compound & system & theory & remark & molecular adsorption energy (negative if bound) [eV] \\
\hline
a-SiO₂ (4.1 OH/nm²) & bis(ethylcyclopentadienyl)ruthenium adsorbed on a full inhibitor layer of benzotriazole (bound by benzotriazole + OH* → C6H4N3* + H2O; 2.1 per nm²), less one molecule per cell,, 1.45 nm² surface unit cell & rev-vdW-DF2//r2SCAN+rVV10 & not checked against measurements; a better pose may have been missed; one patch of a glass that a learned potential made; the reference layer relaxed to a lower form; the slab has a lower form & -0.80 \\